DFT results

## elpasolite Cs$_2$KFeF$_6$
spin-polarised G0W0 from r²SCAN results
G0W0 quasiparticle energy of the lowest unoccupied d level measured from E$_C$ (r2SCAN start): 0.00 eV

## perovskite KVF$_3$ (#221), start: r²SCAN
spin-polarised G0W0 from r²SCAN results
G0W0 quasiparticle energy of the lowest unoccupied d level measured from E$_C$ (r2SCAN start): 2.03 eV

## Cl1 F1 Pd1 (#31), start: r²SCAN
spin-polarised G0W0 from r²SCAN results
G0W0 quasiparticle energy of the lowest unoccupied d level measured from E$_C$ (r2SCAN start): 0.00 eV

## As2 Ba1 Ni2 O8 (#148)
spin-polarised G0W0 from r²SCAN results
G0W0 quasiparticle energy of the lowest unoccupied d level measured from E$_C$ (r2SCAN start): 0.48 eV

## calcite-type FeBO$_3$, start: r²SCAN
spin-polarised G0W0 from r²SCAN results
G0W0 quasiparticle energy of the lowest unoccupied d level measured from E$_C$ (r2SCAN start): 0.00 eV

## SrCrO2 (P4/mmm), start: r²SCAN
spin-polarised G0W0 from r²SCAN results
G0W0 quasiparticle energy of the lowest unoccupied d level measured from E$_C$ (r2SCAN start): 0.47 eV

## double perovskite Sr$_2$CrSbO$_6$ (#12)
spin-polarised G0W0 from r²SCAN results
G0W0 quasiparticle energy of the lowest unoccupied d level measured from E$_C$ (r2SCAN start): 0.00 eV

## Cr1 F6 Fe1 (#148), start: r²SCAN
spin-polarised G0W0 from r²SCAN results
G0W0 quasiparticle energy of the lowest unoccupied d level measured from E$_C$ (r2SCAN start): 0.00 eV

## Sr2FeO3 (Immm), start: r²SCAN
spin-polarised G0W0 from r²SCAN results
G0W0 quasiparticle energy of the lowest unoccupied d level measured from E$_C$ (r2SCAN start): 1.07 eV

## C2 Mn1 O6 Zn1 (#148), start: r²SCAN
spin-polarised G0W0 from r²SCAN results
G0W0 quasiparticle energy of the lowest unoccupied d level measured from E$_C$ (r2SCAN start): 0.60 eV

## Fe1 Na2 Ni1 O4 (#2), start: r²SCAN
spin-polarised G0W0 from r²SCAN results
G0W0 quasiparticle energy of the lowest unoccupied d level measured from E$_C$ (r2SCAN start): 0.00 eV

## Cr1 O4 Ta1 (#65), start: r²SCAN
spin-polarised G0W0 from r²SCAN results
G0W0 quasiparticle energy of the lowest unoccupied d level measured from E$_C$ (r2SCAN start): 0.00 eV

## Ca1 Fe2 O4 Sr1 (#121), start: r²SCAN
spin-polarised G0W0 from r²SCAN results
G0W0 quasiparticle energy of the lowest unoccupied d level measured from E$_C$ (r2SCAN start): 1.15 eV

## B1 MnO
spin-polarised G0W0 from r²SCAN results
G0W0 quasiparticle energy of the lowest unoccupied d level measured from E$_C$ (r2SCAN start): 1.75 eV